ordered Hg0.375Zn0.625Se (Pm) (+1% biaxial strain parallel to (001)) was studied in GGA-PBE, where its maximum distance from Se to its first-shell neighbors equals 2.698 angstrom and its lattice strain Δd/d0 of the (001) planes equals -0.694 %.
Within PBE+D3(BJ), ordered In0.5Ga0.5S0.5Se0.5 (Pm) (+0.75% uniaxial strain parallel to [100]) is found to have a maximum distance from Se to its first-shell neighbors of 2.625 angstrom and a mean strain normal to the load axis of -0.187 %.
Within r2SCAN meta-GGA, Sn2Sb2Se5 (Cm) (-1% uniaxial strain along [100]) is found to have a maximum distance from Se to its first-shell neighbors of 3.250 angstrom and a mean strain normal to the load axis of 0.216 %.
Within PBE+D3(BJ), MoTaSe4 (Cm) (-2% biaxial strain parallel to (100)) is found to have a maximum distance from Se to its first-shell neighbors of 2.563 angstrom and a lattice strain Δd/d0 of the (100) planes of 0.988 %.
ordered Sn0.25Ge0.75Se0.5S0.5 (Pm) (+3% biaxial strain parallel to (001)) was studied in rev-vdW-DF2, where its maximum distance from Se to its first-shell neighbors equals 3.399 angstrom and its lattice strain Δd/d0 of the (001) planes equals -1.485 %.
VTa3Se10 (Cm) (-1% biaxial strain parallel to (001)) was studied in GGA-PBEsol, where its maximum distance from Se to its first-shell neighbors equals 2.564 angstrom and its lattice strain Δd/d0 of the (001) planes equals 1.242 %.
FeKSe2 (C2/c) (-0.75% biaxial strain parallel to (001)) was studied in GGA-PBEsol, where its maximum distance from Se to its first-shell neighbors equals 2.315 angstrom and its lattice strain Δd/d0 of the (001) planes equals 0.226 %.
Within r2SCAN+rVV10, SnGeSeTe (Pmc21) is found to have a maximum distance from Se to its first-shell neighbors of 2.783 angstrom.
Pd2Se3S (P21) (-1.5% biaxial strain in the (001) plane) was studied in rev-vdW-DF2, where its maximum distance from Se to its first-shell neighbors equals 2.475 angstrom and its lattice strain Δd/d0 of the (001) planes equals 4.181 %.
selenium (C2/m) (under 4.5 GPa) was studied in r2SCAN meta-GGA, where its maximum distance from Se to its first-shell neighbors equals 3.018 angstrom and its volumetric change equals -6.722 %.
GaCsOSe (Pmm2) was studied in GGA-PBEsol, where its maximum distance from Se to its first-shell neighbors equals 2.429 angstrom.
ordered GeS0.5Se0.5 (Pmn21) (+0.8% biaxial strain parallel to (010)) was studied in rev-vdW-DF2, where its maximum distance from Se to its first-shell neighbors equals 2.597 angstrom and its lattice strain Δd/d0 of the (010) planes equals -0.341 %.
Within GGA-PBEsol, ordered In0.5Al0.5S0.75Se0.25 (Pm) (+1.5% biaxial strain parallel to (010)) is found to have a maximum distance from Se to its first-shell neighbors of 2.677 angstrom and a lattice strain Δd/d0 of the (010) planes of -0.556 %.
Ga6Se7 (P21/m) (+1% biaxial strain parallel to (001)) was studied in GGA-PBEsol, where its maximum distance from Se to its first-shell neighbors equals 2.777 angstrom and its lattice strain Δd/d0 of the (001) planes equals -1.008 %.
Ga3In3S2Se4 (Cm) (-0.75% biaxial strain parallel to (001)) was studied in PBE+D3(BJ), where its maximum distance from Se to its first-shell neighbors equals 2.627 angstrom and its lattice strain Δd/d0 of the (001) planes equals 0.341 %.
ordered Hf0.5Zr0.5SSe (Cm) (+0.75% uniaxial strain parallel to [001]) was studied in PBE+D3(BJ), where its maximum distance from Se to its first-shell neighbors equals 2.699 angstrom and its mean strain normal to the load axis equals -0.133 %.
Within GGA-PBEsol, Cd3Zn3S5Se (Pmm2) (at 8 GPa) is found to have a maximum distance from Se to its first-shell neighbors of 2.613 angstrom and a volumetric change of -7.428 %.
NbTaSe5 (Amm2) (under 0.5 GPa) was studied in GGA-PBEsol, where its maximum distance from Se to its first-shell neighbors equals 2.637 angstrom and its volumetric change equals -0.762 %.
Within GGA-PBEsol, Fe2SeTe (Pmmn) is found to have a maximum distance from Se to its first-shell neighbors of 2.506 angstrom.
Within r2SCAN+D3(BJ), SnZrSe4 (C2/m) (+2% uniaxial strain parallel to [001]) is found to have a maximum distance from Se to its first-shell neighbors of 2.785 angstrom and a mean strain normal to the load axis of -0.585 %.
Within GGA-PBEsol, HFeSe2 (Pnnm) is found to have a maximum distance from Se to its first-shell neighbors of 1.705 angstrom.
Within DFT-LDA, Hg6S2SeTe3 (Cm) (-2% biaxial strain parallel to (001)) is found to have a maximum distance from Se to its first-shell neighbors of 2.706 angstrom and a lattice strain Δd/d0 of the (001) planes of 2.408 %.
Within PBE+D3(BJ), HfZrSe4 (C2/m) (-2% uniaxial strain along [100]) is found to have a maximum distance from Se to its first-shell neighbors of 2.684 angstrom and a mean strain normal to the load axis of 0.423 %.
ordered MoS0.25Se1.75 (Pm) (+2.4% uniaxial strain parallel to [100]) was studied in PBE+D3(BJ), where its maximum distance from Se to its first-shell neighbors equals 2.553 angstrom and its mean strain normal to the load axis equals -0.434 %.